Simulation summary

When interstitial O near the interface of SiO2 on the polar faces of 4H-SiC (model 3) (1.0 Å into the amorphous SiO2 from interface 1, the Si face, (0001), of 4H-SiC against SiO2, bonded to 2 Si at charge 0, bonded to 2 Si at charge -2) is calculated with HISS (remark: one site in one model; a metastable level in HSE06; its rebonding leaves an atom further out short of a bond; the defect moves or rebonds away from this site; the same calculation in HSE06 missed its lab check), the -1/-2 CTL referenced to the 4H-SiC VBM is 3.55 eV.